Simulation summary

According to r²SCAN, Y10In3Bi3 in P-62m has a magnetic moment per atom of 0.08 Bohr magnetons per atom.
According to r²SCAN, GaCr3S6 in P3m1 has a magnetic moment per atom of 0.15 Bohr magnetons per atom.
According to r²SCAN, Ba5Pt in Cm has a magnetic moment per atom of 0.00 Bohr magnetons per atom.
At the r2SCAN+U level, Rb2MoF7 in Pmn21 shows a magnetic moment per atom of 0.10 Bohr magnetons per atom.
At the r2SCAN+U level, TlYCu2F8 in I422 shows a magnetic moment per atom of 0.00 Bohr magnetons per atom.
According to r²SCAN, Y12Co6Ga in Im-3 has a magnetic moment per atom of 0.06 Bohr magnetons per atom.
According to r²SCAN, Rb3Ag2MgF9 in P-3m1 has a magnetic moment per atom of 0.00 Bohr magnetons per atom.
At the r2SCAN+U level, SrMnO(BO3) in Pnma shows a magnetic moment per atom of 0.57 Bohr magnetons per atom.
At the r2SCAN+U level, NaMnBrF2 in P21/m shows a magnetic moment per atom of 0.00 Bohr magnetons per atom.
At the r2SCAN+U level, monoclinic LiV2(PO4)3 shows a magnetic moment per atom of 0.11 Bohr magnetons per atom.
According to r²SCAN, TiVMoCo in P4mm has a magnetic moment per atom of 0.00 Bohr magnetons per atom.
According to r²SCAN, ScFe22B6 in Fm-3m has a magnetic moment per atom of 1.84 Bohr magnetons per atom.